{"compound": "LiYCdBr6", "space_group": "P-31c", "method": "r2SCAN+rVV10", "principal component of the electric field gradient at the cadmium site [×10²¹ V/m²]": 0.045, "EFG asymmetry parameter η at the Cd site": 0.00, "principal component of the electric field gradient at the bromine site [×10²¹ V/m²]": -16.3, "EFG asymmetry parameter η at the Br site": 0.55, "absolute value of the nuclear quadrupole coupling constant of bromine [MHz]": 122, "highest ν_NQR(Br) [MHz]": 64.0}
{"compound": "RbTh₂(PO₄)₃", "space_group": "C2/c", "method": "r²SCAN", "principal component of the electric field gradient at the rubidium site [×10²¹ V/m²]": 5.51, "EFG asymmetry parameter η at the Rb site": 0.17, "absolute value of the nuclear quadrupole coupling constant of rubidium [MHz]": 17.8, "highest ν_NQR(Rb) [MHz]": 8.93, "principal component of the electric field gradient at the thorium site [×10²¹ V/m²]": -24.7, "EFG asymmetry parameter η at the Th site": 0.58}
{"compound": "C₇H₅CuN₄S", "space_group": "P2₁/c", "method": "r2SCAN+rVV10", "principal component of the electric field gradient at the copper site [×10²¹ V/m²]": -6.71, "EFG asymmetry parameter η at the Cu site": 0.24, "absolute value of the nuclear quadrupole coupling constant of copper [MHz]": 35.7, "highest ν_NQR(Cu) [MHz]": 18.0, "principal component of the electric field gradient at the sulfur site [×10²¹ V/m²]": 22.0, "EFG asymmetry parameter η at the S site": 0.55}
{"compound": "TiV₂Sb", "space_group": "Ama2", "method": "r²SCAN", "principal component of the electric field gradient at the titanium site [×10²¹ V/m²]": -1.79, "EFG asymmetry parameter η at the Ti site": 0.41, "absolute value of the nuclear quadrupole coupling constant of titanium [MHz]": 10.7, "highest ν_NQR(Ti) [MHz]": 2.26, "principal component of the electric field gradient at the antimony site [×10²¹ V/m²]": 2.57, "EFG asymmetry parameter η at the Sb site": 0.58}
{"compound": "Ba5Pd2Ag", "space_group": "I4/mcm", "method": "r²SCAN", "principal component of the electric field gradient at the palladium site [×10²¹ V/m²]": -6.62, "EFG asymmetry parameter η at the Pd site": 0.35, "absolute value of the nuclear quadrupole coupling constant of palladium [MHz]": 106, "highest ν_NQR(Pd) [MHz]": 31.0, "principal component of the electric field gradient at the silver site [×10²¹ V/m²]": -5.90, "EFG asymmetry parameter η at the Ag site": 0.00}
{"compound": "LaTaRu₂", "space_group": "P4/mmm", "method": "r²SCAN", "principal component of the electric field gradient at the lanthanum site [×10²¹ V/m²]": -22.8, "EFG asymmetry parameter η at the La site": 0.00, "absolute value of the nuclear quadrupole coupling constant of lanthanum [MHz]": 113, "highest ν_NQR(La) [MHz]": 24.3, "principal component of the electric field gradient at the tantalum site [×10²¹ V/m²]": 3.02, "EFG asymmetry parameter η at the Ta site": 0.00}
{"compound": "C₁₂H₁₅ClN₄O₇", "space_group": "P-1", "method": "r2SCAN+rVV10", "principal component of the electric field gradient at the chlorine site [×10²¹ V/m²]": 36.0, "EFG asymmetry parameter η at the Cl site": 0.12, "absolute value of the nuclear quadrupole coupling constant of chlorine [MHz]": 71.1, "highest ν_NQR(Cl) [MHz]": 35.6}
{"compound": "NaFe₂Mo₂O₈(OH)·H₂O", "space_group": "Cm", "method": "r2SCAN+U", "principal component of the electric field gradient at the sodium site [×10²¹ V/m²]": 1.00, "EFG asymmetry parameter η at the Na site": 0.25, "absolute value of the nuclear quadrupole coupling constant of sodium [MHz]": 2.52, "highest ν_NQR(Na) [MHz]": 1.27, "principal component of the electric field gradient at the iron site [×10²¹ V/m²]": 18.1, "EFG asymmetry parameter η at the Fe site": 0.16}